First-principles data

ωB97M-V/SMD//B3LYP-D4 gives aqueous Si-Si bond cleavage of SiH(OH)-Si by water with H<sub>3</sub>PO<sub>4</sub> assisting, ten-atom silicon cage capped with H, edge site, as on the (100) face (cluster model) (3 further explicit waters, etchant at 1 mol/L, associative path) (remark: this method missed its lab check; in ωB97M-V/SMD it lies below a neighboring minimum, so is no barrier from that side) a Gibbs energy of the first transition state relative to the separated reactants (Si-O forms and 2 H transfers, 25 °C) of 85.6 kJ/mol.